Computed values

Crystal & Symmetry & Case & Method & Remark & Result \\
\hline
H-covered Si(001)-2×1, strained by −3.0% in its plane & - & reaction PH3(g) + H* → PH2* + H2(g) (exchange with a surface group; the two bonds swap partners) at a surface Si atom, 2.22 nm² cell & r²SCAN+rVV10 & - & P-Si distance at the transition state (a bond that the reaction forms) 2.36 Å; H-H distance at the transition state (a bond that the reaction forms) 1.25 Å; P-H distance at the transition state (a bond that the reaction breaks) 1.54 Å; Si-H distance at the transition state (a bond that the reaction breaks) 1.78 Å; lower bound on the transition state's imaginary frequency 1387 cm-1 \\
reaction Al(CH3)(Cp)* → Al(CH3)* + (Cp)* on Al-terminated Al3Ti(110) & - & - & r²SCAN+rVV10//rev-vdW-DF2 & the same calculation in rev-vdW-DF2 missed its lab check & activation barrier from the adsorbed reactant 0.26 eV \\
P42/mnm phase of SnO$_2$ containing 1.1×10²¹ niobium atoms per cm³ in place of 4.17% of its tin atoms & - & periodically repeated neutral dopants, lattice constants fixed at the undoped r2SCAN values, no SOC & LAK on r²SCAN geometries & not checked against measurements; dopant states pin the Fermi level, so the carrier count is an estimate & mean energy of the second-lowest majority-spin Nb d level in the conduction band (above the valence band edge) 4.29 eV; bottom of the second-lowest majority-spin Nb d level in the conduction band (above the valence band edge) 4.06 eV; top of the second-lowest majority-spin Nb d level in the conduction band (above the valence band edge) 4.43 eV; filling of the second-lowest majority-spin Nb d level in the conduction band 0.0 %; share on Nb of the second-lowest majority-spin Nb d level in the conduction band 72 % \\
subsurface interstitial B under the Ru(0001) surface & - & 1.7 B atoms/nm², most stable site up to 2.15 Å deep & BEEF-vdW on rescaled rev-vdW-DF2 geometries & the same calculation in rev-vdW-DF2 missed its lab check on pure metals & absorption energy (B taken from gaseous BH3 minus 3/2 H2, negative if exothermic) -0.31 eV; energy relative to B on the surface 0.56 eV \\
freestanding (100)-oriented HfO$_2$ thin film 2 cation layers thick, cut from the ferroelectric orthorhombic Pca2_1 phase & - & c-axis polarization, substitution of 2 F for one O on both sides of the slab (2 per side, cell area 25 Å²) & r²SCAN+rVV10 & not checked against measurements; the k-mesh can miss a band edge & ionisation energy (mean of both faces) 9.82 eV; electron affinity (mean of both faces) 4.28 eV; calculated band gap (counting any surface states) 5.54 eV \\
(110)-oriented rutile TiO$_2$ with a bare surface & - & etch step *Ti + *OH + HCl(g) → *Ti-Cl + H2O(g) (HCl turning OH into H2O; once the site has reacted with 1 HCl), periodic surface cell, 1.15 nm² in area & ωB97M-V//r²SCAN+rVV10 & not checked against measurements; a better way to the gas may need less; sensitive to the slab's thickness & desorption energy of the gaseous product 1.95 eV \\
SiH3(NMe2) adsorbed on diamond(100)-(2×1), with one H on each dimer atom & - & undissociated, 0.99 molecules/nm² & ωB97M-V//r²SCAN+rVV10 & not checked against measurements & adsorption energy (negative if bound) -0.49 eV \\
scandium-doped Hf$_{0.5}$Zr$_{0.5}$O$_2$ in the polar Pca2_1 phase, Sc on 6.25% of cation sites with compensating V_O on 1.56% of O sites & - & (001)-oriented film at +2% biaxial strain, single Hf$_{15}$Zr$_{15}$Sc$_2$O$_{63}$ special quasirandom structure, lowest unconstrained polarization-switching path found for 32 formula units & r²SCAN+rVV10 & - & volume per cation site (at the transition state) 34.64 Å³; calculated band gap (at the transition state) 4.03 eV \\
OH-terminated amorphous Al$_2$O$_3$ (7.2 OH nm⁻²) & - & reaction O-H* + MoO2Cl2 → O-MoO2Cl* + HCl at a full inhibitor layer of butyl(dimethylamino)dimethylsilane (bound by SiMe2(nBu)(NMe2) + H* → SiC6H15* + C2H7N; 2.7 per nm²), lateral cell area 1.11 nm², under 10 Pa of gas & transition-state theory on HSE06-D3(BJ)//r²SCAN+rVV10 & not checked against measurements; one patch of a glass that a learned potential made; the slab has a lower form; with estimated vibrations & log10 of the net rate per site in s⁻¹, ignoring competing reactions (250 °C) -13.4; log10 of the net rate per site in s⁻¹, ignoring competing reactions (400 °C) -10.6; log10 of the net rate per site in s⁻¹, ignoring competing reactions (550 °C) -8.9 \\
V_O containing one H in amorphous In_2Ga_1Zn_2O_x & - & H attached to Zn (1.64 Å) and a second Zn (1.80 Å), 2.85 Å from the closest O, charge state q = 0 & r²SCAN & a learned potential made the glass & Bader charge of H -0.41 e \\
Ge(100)-(2×1), with one H on each dimer atom & - & O atom (in ClMoO2; bonded to Mo; one of 2 alike) of the adsorbed product of the step Ge-H* + MoO2Cl2 → Ge-MoO2Cl* + HCl, coverage 0.78 per nm² & r²SCAN ΔSCF on r²SCAN+rVV10 geometries & not checked against measurements; the product may have lower forms & initial-state part of the O 1s shift (relative to O bonded to Mo in gaseous MoO2Cl2) -0.87 eV \\
4H-SiC & - & As–O complex (AsSi–OC), 4H polytype, charge +2, spin 1/2, on the hexagonal site of C and the quasi-cubic site of Si, about Cs symmetry, nucleus: As with 3 C at 1.90 Å, part of the defect and with the most spin & r²SCAN on HSE06 geometries & - & quadrupole coupling eQVzz/h of ⁷⁵As 10.5 MHz; net spin on the atom (in its Voronoi cell) 0.449 electrons \\
amorphous indium gallium zinc oxide with an atomic ratio of In:Ga:Zn = 3:1:2 & - & In atom (bonded to 5 O at 2.05 to 2.33 Å), defect-free, melt-quenched sample 5 & r²SCAN & such values missed their lab check, which had only other elements; a learned potential made the glass & quadrupole coupling C_Q of ¹¹⁵In 270 MHz; field-gradient asymmetry η 0.18 \\
dissociative ionization of gaseous SiH$_2$BrI into SiH$_2$I + Br⁺ + 2 e⁻ by electron impact & - & - & PBE0-D3(BJ)//ωB97X-D3(BJ) & not checked against measurements & thermochemical threshold energy at 0 K 15.54 eV \\
Al & Fm-3m & cleavage through a sheet of Pd on Al sites in the (111) plane, 3.63 Pd per nm² or 1 per 4 primitive cells of the plane, neutral cell, cut between atomic planes 2.30 Å apart & r²SCAN & - & traction (at a rigid opening of 0.25 Å) 11.6 GPa; traction (at a rigid opening of 0.45 Å) 14.0 GPa; traction (at a rigid opening of 0.65 Å) 13.2 GPa; traction (at a rigid opening of 0.9 Å) 10.4 GPa; traction (at a rigid opening of 1.4 Å) 5.77 GPa; traction (at a rigid opening of 2.2 Å) 2.39 GPa \\
aqueous silicon oxynitride etch step in which water breaks the Si-N bond of the model cluster Si(OSiH$_3$)$_2$(OH)-NHSiH$_3$ with the help of H$_3$PO$_4$ & - & explicit solvation by 3 further H2O, 1 mol dm⁻³ etchant, by an associative mechanism & LC-ωPBE-D3(BJ)/SMD//B3LYP-D4 & this method missed its lab check; in ωB97M-V/SMD it lies below a neighboring minimum, so is no barrier from that side & Gibbs energy of the second transition state relative to the separated reactants (H transfer, 25 °C) 30.5 kJ/mol; Gibbs energy of the third transition state relative to the separated reactants (Si-N breaks, 25 °C) 31.5 kJ/mol \\
Al(CH$_3$)$_3$Cl* + Rh(CO)$_2$* → Al(CH$_3$)$_2$Cl* + Rh(CH$_3$)(CO)$_2$* on RhAl(110) (Al/Rh termination) & - & - & harmonic transition-state theory on optB88-vdW//rev-vdW-DF2 & the same calculation in rev-vdW-DF2 missed its lab check on barriers; a pose with a barely broken bond is lower & log10 of the forward rate constant in s⁻¹ (200 °C, per site at unit coverages) 7.5; log10 of the forward rate constant in s⁻¹ (300 °C, per site at unit coverages) 8.6; log10 of the forward rate constant in s⁻¹ (400 °C, per site at unit coverages) 9.4 \\
rutile TiO$_2$ with 4 F_O and 1 V_Ti per 16-f.u. cell & - & lowest-energy config. found, stress = 0, SG P1, ideal rutile axes, a ≤ b & PBEsol & not checked against measurements & lattice constant a 4.610 Å; lattice constant b 4.610 Å; lattice constant c 2.937 Å; volume per formula unit 31.20 Å³; largest deviation of a cell angle from 90° 0.3 degrees \\
gas-phase electron–AsH$_3$ collision process yielding the AsH$_2$⁺ fragment ion, a neutral H atom and 2 free electrons & - & - & CCSD(T)//ωB97X-D3(BJ) & - & thermochemical threshold energy at 0 K 12.46 eV \\
Si dangling bond (Si₂Ge back-bonds) near the interface of HfO$_2$/SiO$_2$ with Si$_{0.75}$Ge$_{0.25}$(001) strained to the Si lattice & - & 0.4 Å into the Si0.75Ge0.25 from interface 1, the upper (001) face of Si0.75Ge0.25 against SiO2, total charge +1, reaction: Si-H → bare Si + H in a nearby bond & r²SCAN + transition-state theory with a kT/h prefactor & one path at one site in one model; the products have a lower arrangement; the same calculation in HSE06 missed its lab check & log10 of the zero-point-corrected reverse rate per second (at 125 °C) 7.9; log10 of the zero-point-corrected reverse rate per second (at 400 °C) 10.2 \\
rutile SnO$_2$ & P4$_2$/mnm & Sn-site Sr (SrSn) & r²SCAN & - & Bader charge of the Sr atom (defect charge 0) 1.58 e; Bader charge of the Sr atom (defect charge -2) 1.60 e \\
a shorted capacitor of tetragonal (P4mm) PbTiO3 (001) between Ir-ended IrAl(001) electrodes & - & 17 cation planes thick, ending in PbO, CsCl-type IrAl strained to fit the film, abrupt single-domain model & HSE06 band edges on the r²SCAN+rVV10 line-up & this method missed its lab check; the electrode is strained by up to 8.3%; sensitive to the k-mesh & electron barrier (interface that the polarization points away from) 1.28 eV; electron barrier (interface that the polarization points toward) 1.28 eV; hole barrier (interface that the polarization points away from) 1.65 eV; hole barrier (interface that the polarization points toward) 1.65 eV \\
amorphous indium gallium zinc oxide with an atomic ratio of In:Ga:Zn = 2:1:1 & - & H atom (neighbours Zn at 1.90 Å (which has 4 O), In at 2.02 Å (5 O), In at 2.19 Å (4 O); nearest O at 2.73 and 2.82 Å) at an O vacancy holding two H (charge 0; as two H on metals; the missing O was bonded to 2 In and 2 Zn; nearest metals Zn at 2.0 Å, In at 2.1 Å, In at 2.2 Å, Zn at 2.5 Å and Zn at 3.4 Å) & r²SCAN & such values missed their lab check, which had only other elements; a learned potential made the glass & quadrupole coupling C_Q of ²H -0.026 MHz; field-gradient asymmetry η 0.16 \\
amorphous InGaZnO4 (cooled at 3 K/ps) & - & O atom (of a hydroxyl; neighbours Zn at 1.99 Å (which has 4 O), Zn at 2.07 Å (4 O), Zn at 2.08 Å (5 O); H at 0.988 Å; 0.99 Å from the defect) at interstitial H (charge -1; as a hydroxyl; nearest metals Zn at 2.3 Å, Zn at 2.6 Å, Zn at 2.6 Å, In at 2.7 Å and Zn at 2.9 Å) & r²SCAN & such values missed their lab check; a learned potential made the glass; metals trap two of the electrons, and in HSE06 such forms are almost never as stable as charge +1; includes a lasting rearrangement of the glass & quadrupole coupling C_Q of ¹⁷O -4.85 MHz; field-gradient asymmetry η 0.84 \\